Computed values

Compound	Case	Method	Co-O separation at the saddle point for the dissociating bond [Å]	TS imaginary mode frequency with a frozen slab (absolute value) [cm⁻¹]	net charge on the adsorbate at the saddle point (Bader partitioning) [e]	Zero-point energy contribution to the forward activation barrier [eV]
Co(CO)(NO)(ads) → Co(NO)(ads) + CO(ads) on mixed-terminated (Al/Co) CoAl(110)	-	rev-vdW-DF2	3.06	155	-0.86	-0.02
step CoO(L)* → Co(L)* + O* on Co(0001) (L = N,N'-dimethylacetamidinate)	Me-amd: N,N'-dimethylacetamidinate	rev-vdW-DF2	2.51	119	-1.35	-0.05